DFT results

Task: estimate the r2SCAN result for Rh3ZnAl2 in P4/mmm.
Answer: ħω_p (intraband, unscreened) 5.03 eV, minimum Drude plasma frequency over polarization directions 4.59 eV, lowest plasmon frequency 19.71 eV, fraction of incident sunlight absorbed by an opaque specimen 44 %, visible transmittance T_vis at a film thickness of 10 nm 27 % and hyperbolic window width 0.00 eV

Task: estimate the r2SCAN result for BaAu3P in Cmcm.
Answer: ħω_p (intraband, unscreened) 3.26 eV, minimum Drude plasma frequency over polarization directions 3.11 eV, lowest plasmon frequency 12.27 eV, plasmonic quality factor −ε_1/ε_2 at 633 nm 0.02, fraction of incident sunlight absorbed by an opaque specimen 47 % and visible transmittance T_vis at a film thickness of 10 nm 35 %

Q: What does r2SCAN give for ordered V3Ge0.5Si0.5 in Pm-3?
A: The ħω_p (intraband, unscreened) is 3.43 eV, the fraction of incident sunlight absorbed by an opaque specimen is 38 %, the visible transmittance T_vis at a film thickness of 10 nm is 15 % and the average imaginary part of the interband relative permittivity (800–2500 nm) is 45.

Task: estimate the r2SCAN result for BaPt5Ge3 in Cmcm.
Answer: ħω_p (intraband, unscreened) 3.03 eV, minimum Drude plasma frequency over polarization directions 2.29 eV, lowest plasmon frequency 13.02 eV, fraction of incident sunlight absorbed by an opaque specimen 46 %, visible transmittance T_vis at a film thickness of 10 nm 27 % and hyperbolic window width 0.00 eV

Q: What does r2SCAN give for CrMn2CoN in P4/mmm?
A: The ħω_p (intraband, unscreened) is 3.50 eV, the minimum Drude plasma frequency over polarization directions is 2.84 eV, the lowest plasmon frequency is 12.33 eV, the fraction of incident sunlight absorbed by an opaque specimen is 50 %, the visible transmittance T_vis at a film thickness of 10 nm is 25 % and the hyperbolic window width is 0.00 eV.

Task: estimate the r2SCAN result for Rh4SiSb3 in Pm.
Answer: ħω_p (intraband, unscreened) 3.31 eV, minimum Drude plasma frequency over polarization directions 2.80 eV, lowest plasmon frequency 19.36 eV, fraction of incident sunlight absorbed by an opaque specimen 51 %, visible transmittance T_vis at a film thickness of 10 nm 22 % and hyperbolic window width 0.00 eV

Q: What does r2SCAN give for TiFeCuSn in F-43m?
A: The ħω_p (intraband, unscreened) is 3.64 eV, the lowest plasmon frequency is 15.58 eV, the fraction of incident sunlight absorbed by an opaque specimen is 50 %, the visible transmittance T_vis at a film thickness of 10 nm is 26 % and the average imaginary part of the interband relative permittivity (800–2500 nm) is 25.

Q: What does r2SCAN give for Hf4Rh5Pt in C2/m?
A: The ħω_p (intraband, unscreened) is 3.03 eV, the minimum Drude plasma frequency over polarization directions is 2.72 eV, the fraction of incident sunlight absorbed by an opaque specimen is 45 %, the visible transmittance T_vis at a film thickness of 10 nm is 22 %, the hyperbolic window width is 0.00 eV and the average imaginary part of the interband relative permittivity (800–2500 nm) is 38.

Q: What does r2SCAN give for TiAl3-type Pd3Tl?
A: The ħω_p (intraband, unscreened) is 5.75 eV, the minimum Drude plasma frequency over polarization directions is 5.50 eV, the plasmonic quality factor −ε_1/ε_2 at 633 nm is 0.44, the fraction of incident sunlight absorbed by an opaque specimen is 37 %, the visible transmittance T_vis at a film thickness of 10 nm is 26 % and the hyperbolic window width is 0.00 eV.

Task: estimate the r2SCAN result for HfCoNiAl in F-43m.
Answer: ħω_p (intraband, unscreened) 3.49 eV, lowest plasmon frequency 16.63 eV, fraction of incident sunlight absorbed by an opaque specimen 52 %, visible transmittance T_vis at a film thickness of 10 nm 21 % and average imaginary part of the interband relative permittivity (800–2500 nm) 14

Q: What does r2SCAN give for La6Co2In in C2/m?
A: The ħω_p (intraband, unscreened) is 2.72 eV, the minimum Drude plasma frequency over polarization directions is 2.38 eV, the lowest plasmon frequency is 11.49 eV, the plasmonic quality factor −ε_1/ε_2 at 633 nm is 0.12, the fraction of incident sunlight absorbed by an opaque specimen is 38 % and the visible transmittance T_vis at a film thickness of 10 nm is 20 %.

Q: What does r2SCAN give for LaPtGa2 in Cmcm?
A: The ħω_p (intraband, unscreened) is 3.19 eV, the minimum Drude plasma frequency over polarization directions is 2.64 eV, the lowest plasmon frequency is 13.34 eV, the plasmonic quality factor −ε_1/ε_2 at 633 nm is 0.09, the fraction of incident sunlight absorbed by an opaque specimen is 43 % and the visible transmittance T_vis at a film thickness of 10 nm is 33 %.